{"formula": "bare Ru(0001)", "case": "surface Ru atom (bonded to H and 9 Ru; level with the adsorbate-free surface's top heavy atom; one of 2 alike) beside reacted B2H6 (split into B2H5 (on Ru) and H (on Ru)), coverage 0.99 per nm²", "xc": "r2SCAN+rVV10", "remark": "other products may be lower", "d(Ru–H) [Å]": 1.90, "shortest Ru–Ru bond length [Å]": 2.57, "Ru-Ru bond length (max) [Å]": 2.80}